GW (G0W0@PBEsol) gives CdTiTeO$_6$ (P312, no. 149) a calculated band-gap energy of 3.93 eV. HSE06 predicts that CaMg$_3$F$_8$ (Pm-3m, no. 221) has a calculated band-gap energy of 8.48 eV. HSE03 predicts that HfZr$_2$NbN$_4$ (P4/mmm, no. 123) has a calculated band-gap energy of 0.00 eV. PBEsol gives the BeHgZnS$_3$(1 0 0) surface (Imm2, no. 44) (film thickness 7.4 Å) a calculated band-gap energy of 1.36 eV. r²SCAN predicts that Cd$_4$Hg$_2$S$_3$Te$_3$ (Cm, no. 8) has a calculated band-gap energy of 0.18 eV. HSEsol gives a (10-10)-oriented film of RuB (thickness ~12 Å, P replacing the outermost B atoms) a calculated band-gap energy of 0.00 eV. HSE03+SOC predicts that the TaW$_2$Mo(1 1 0) surface (Fm-3m, no. 225) (film thickness 4.5 Å) has a calculated band-gap energy of 0.00 eV. PBEsol gives ScYAsSb (R3m, no. 160) a calculated band-gap energy of 0.00 eV.